Computed values

antifluorite K2Se (Fm-3m), +3% biaxial strain in the (001) plane by PBEsol+SOC (remark: doubtful) → m_h* (harmonic average over directions) 2.774 m0
AlAs3Ga2 (I-4m2) by DFT-PBEsol → theoretical lowest direct bandgap 0.833 eV
In2S3Sb2Te3, two-dimensional structure by DFT-PBE (remark: doubtful) → VBM depth below vacuum 4.79 eV
ordered Sc0.75In0.25N (I4/mmm) by DFT (LDA) → theoretical band gap E_g 0.41 eV
rock-salt HfC (Fm-3m) by DFT (LDA) → atomic volume 12.0 Å³ per atom
ordered GaP0.6As0.4 (I-4m2) by B3LYP → theoretical lowest direct bandgap 1.926 eV [lab value: GaP0.6As0.4 (alloy, F-43m): smallest direct gap 2.16 eV (polycrystal, 1e+17 carriers per cm³, 300 K, electroreflectance)]
MgZn5O6 (P31m), +1% biaxial strain in the (10-10) plane by DFT-PBE → theoretical lowest direct bandgap 1.080 eV
AlGaO3 (R32) by AM05 → m_h* (harmonic average over directions) 1.764 m0